Calculated properties

With r²SCAN+rVV10, we obtain for the (001) facet of SrLaCuSe₃ (strontium lanthanum copper selenide) in Cmcm, #63 (outermost layer half a plane of SrCuSe, subsurface Se) a surface relaxation Δz of the outer Cu atoms (relative to the slab center, outward positive) of -0.35 Å, a surface relaxation Δz of the outer Sr atoms (relative to the slab center, outward positive) of -0.83 Å and a surface relaxation Δz of the outer Se atoms (relative to the slab center, outward positive) of 0.08 Å.
Calculations on the (100) facet of UReC₂ (uranium rhenium carbide) in Pnma, #62 (outermost layer URe, subsurface C) with r2SCAN yield a surface relaxation Δz of the outer U atoms (relative to the slab center, outward positive) of -0.04 Å and a surface relaxation Δz of the outer Re atoms (relative to the slab center, outward positive) of -0.33 Å.
With r2SCAN, we obtain for the (10-11) surface of GeVO2 in R-3m (ending in half a plane of Ge over O) a surface relaxation Δz of the outer Ge atoms (relative to the slab center, outward positive) of -0.47 Å.
Calculations on the (110) surface of Ba4CoNbO8 in Cmmm (ending in half a plane of Co over BaO) with r²SCAN+U yield a surface relaxation Δz of the outer Co atoms (relative to the slab center, outward positive) of -0.62 Å.
With r2SCAN, we obtain for the (100) facet of cubic Laves phase TiCr₂ (outermost layer half a plane of Cr, subsurface Ti) a surface relaxation Δz of the outer Cr atoms (relative to the slab center, outward positive) of -0.14 Å.
With r²SCAN+rVV10, we obtain for the (001) facet of hafnium trisulfide in P2₁/m, #11 (outermost layer 2 S, subsurface Hf) a surface relaxation Δz of the outer S atoms (relative to the slab center, outward positive) of 0.00 Å.
With r2SCAN, we obtain for the (0001) surface of Ca2CuZn2P3 in P63/mmc (ending in Zn over P) a surface relaxation Δz of the outer Zn atoms (relative to the slab center, outward positive) of -0.22 Å.
With r²SCAN+rVV10, we obtain for the (001) surface of C20H24N2O14Rb2 in P-1 (ending in H over HO2) a surface relaxation Δz of the outer H atoms (relative to the slab center, outward positive) of -0.24 Å.
With r2SCAN, we obtain for the (10-1) facet of BaLaBS₄ in P2₁/m, #11 (outermost layer B, subsurface S) a surface relaxation Δz of the outer B atoms (relative to the slab center, outward positive) of -0.39 Å.
With r2SCAN, we obtain for the (010) facet of sodium tetrafluoroaluminate in Cmcm, #63 (outermost layer Na, subsurface 2 F) a surface relaxation Δz of the outer Na atoms (relative to the slab center, outward positive) of -0.38 Å.
With r2SCAN, we obtain for the (101) facet of tetragonal Ba₂YCu₃O₆ in P4/mmm, #123 (outermost layer CuO, subsurface Ba) a surface relaxation Δz of the outer Cu atoms (relative to the slab center, outward positive) of -0.14 Å and a surface relaxation Δz of the outer O atoms (relative to the slab center, outward positive) of -0.12 Å.
With r2SCAN, we obtain for the (001) facet of B19 TiPt (outermost layer Ti, subsurface Pt) a surface relaxation Δz of the outer Ti atoms (relative to the slab center, outward positive) of -0.10 Å.
With r2SCAN, we obtain for the (10-1) surface of Sr2SmSbO6 in P21/c (ending in O over O and O) a surface relaxation Δz of the outer O atoms (relative to the slab center, outward positive) of -0.37 Å.
Calculations on the (010) facet of YPd intermetallic in Cmcm, #63 (outermost layer Y, subsurface Pd) with r2SCAN yield a surface relaxation Δz of the outer Y atoms (relative to the slab center, outward positive) of -0.09 Å.
With r²SCAN+U, we obtain for the (010) surface of HfMoO4 in C2/m (ending in O over HfMoO2) a surface relaxation Δz of the outer O atoms (relative to the slab center, outward positive) of 0.00 Å.
Calculations on the (111) surface of MgSO4 in Cmcm (ending in half a plane of Mg over O, 2 O, S and MgO) with r2SCAN yield a surface relaxation Δz of the outer Mg atoms (relative to the slab center, outward positive) of -0.86 Å.
Calculations on the (10-11) facet of CaPd₅ intermetallic in P6/mmm, #191 (outermost layer half a plane of Pd, subsurface Pd and CaPd₂) with r2SCAN yield a surface relaxation Δz of the outer Pd atoms (relative to the slab center, outward positive) of -0.03 Å.
With r2SCAN, we obtain for the (100) facet of CaB₃O₅(OH) in Pna2₁, #33 (outermost layer O, subsurface H) a surface relaxation Δz of the outer O atoms (relative to the slab center, outward positive) of -0.15 Å.
With r2SCAN, we obtain for the (10-2) facet of Na₃AlS₃ (sodium aluminum sulfide) in P2₁/c, #14 (outermost layer Na, subsurface Na) a surface relaxation Δz of the outer Na atoms (relative to the slab center, outward positive) of -0.84 Å.
Calculations on the (100) facet of rubidium auride in Pm-3m, #221 (outermost layer half a plane of Rb, subsurface Au) with r2SCAN (remark: The ionisation energy lies outside the usual range, so it may be wrong) yield a surface relaxation Δz of the outer Rb atoms (relative to the slab center, outward positive) of -0.44 Å.
Calculations on the (010) facet of Sn₅TeSe₄ in C2/m, #12 (outermost layer Sn₅TeSe₄, subsurface Sn₅TeSe₄) with r²SCAN+rVV10 yield a surface relaxation Δz of the outer Te atoms (relative to the slab center, outward positive) of 0.13 Å and a surface relaxation Δz of the outer Se atoms (relative to the slab center, outward positive) of -0.18 Å.
Calculations on the (010) facet of Sc₃Co₂Ge₃ (scandium cobalt germanide) in Cmcm, #63 (outermost layer 2 Sc, subsurface 2 Ge) with r2SCAN yield a surface relaxation Δz of the outer Sc atoms (relative to the slab center, outward positive) of -0.17 Å.
Calculations on the (010) facet of Cs₃MnO₃ (cesium manganese oxide) in P-1, #2 (outermost layer Cs, subsurface Cs and 2 O) with r²SCAN+U (remark: The ionisation energy lies outside the usual range, so it may be wrong) yield a surface relaxation Δz of the outer Cs atoms (relative to the slab center, outward positive) of -0.16 Å.
With r2SCAN, we obtain for the (110) surface of PtCu3 in Pm-3m (ending in half a plane of PtCu over 2 Cu) a surface relaxation Δz of the outer Pt atoms (relative to the slab center, outward positive) of -0.15 Å and a surface relaxation Δz of the outer Cu atoms (relative to the slab center, outward positive) of -0.16 Å.